Within r²SCAN, an extra ruthenium atom in amorphous SiO2 with an OH content of one group per six Si atoms (charge state q = +1, arithmetic mean over cells) (remark: the glass is a bond-switching model) is found to have a Bader charge of Ru (at the start of migration) of 1.11 e, a net spin moment (at the start of migration) of 2.3 μB, a distance from Ru to its nearest atom (at the start of migration) of 1.82 Å and a strain energy of the glass (at the start of migration) of 4.29 eV.